Simulation summary

With GGA-PBEsol, we obtain for Pt substituting for Ni (PtNi) in cubic Ni2Ti4O in Fd-3m (site fraction 1/8) (remark: doubtful: the cells may be in different spin or electronic states, so their differences needn't come from the stated change) a spin polarization around the Fermi energy of 0.02 %, a cell spin magnetic moment of 0.583 Bohr magnetons and a largest local spin magnetic moment μ_spin of 0.179 Bohr magnetons.
With SOGGA, we obtain for trigonal GdH3 in P-3c1 (remark: doubtful) a spin polarization around the Fermi energy of 16.77 %.
Calculations on Fe substituting for Mg (FeMg) in güggenite (Cu2MgO3) (site fraction 1/8) with GGA-PBEsol yield a spin polarization around the Fermi energy of -10.39 %, a cell spin magnetic moment of 4.077 Bohr magnetons and a largest local spin magnetic moment μ_spin of 3.565 Bohr magnetons.
Calculations on the (110) surface of inverse Heusler Mn2CoGe in F-43m (8.0 Å film) with GGA-PBEsol (remark: doubtful: the run may have ended in a false, metastable or unconverged electronic or spin state) yield a spin polarization around the Fermi energy of -2.34 %.
Calculations on the tetragonal SnAu2Gd2(100) surface in P4/mbm (3.9 Å thick film) with r²SCAN yield a spin polarization around the Fermi energy of 25.84 % and a largest local spin magnetic moment μ_spin of 6.889 Bohr magnetons.
Calculations on tetragonal Fe2LaKO6 in P4/mmm with r²SCAN (remark: doubtful) yield a spin polarization around the Fermi energy of 11.27 %.
Calculations on orthorhombic VNbO4 in Cmcm with r²SCAN yield a spin polarization around the Fermi energy of 99.99 % and a largest local spin magnetic moment μ_spin of 1.839 Bohr magnetons.
With r²SCAN, we obtain for Cr substituting for vanadium (Cr_{V}) in triclinic Mo2VS4 in P-1 (site fraction 1/4) a spin polarization around the Fermi energy of -1.22 %, a cell spin magnetic moment of 1.117 Bohr magnetons and a largest local spin magnetic moment μ_spin of 3.027 Bohr magnetons.
Calculations on Cr2HfVN4 in R3m with r²SCAN (remark: doubtful) yield a spin polarization around the Fermi energy of 43.43 %.
Calculations on Fe3Ni8 in C2/m with HSE12s (remark: doubtful: the run may have ended in a false, metastable or unconverged electronic or spin state) yield a spin polarization around the Fermi energy of -25.93 % and a largest local spin magnetic moment μ_spin of 3.561 Bohr magnetons.
Calculations on a neutral Li interstitial in Ba6Os2N6O in R-3 (30-atom cell) with GGA-PBEsol yield a spin polarization around the Fermi energy of 4.97 % and a largest local spin magnetic moment μ_spin of 0.027 Bohr magnetons.
Calculations on the (0001) surface of Co2PtNi3 in R-3m (6.2 Å film) with GGA-PBEsol (remark: doubtful) yield a spin polarization around the Fermi energy of -73.85 %.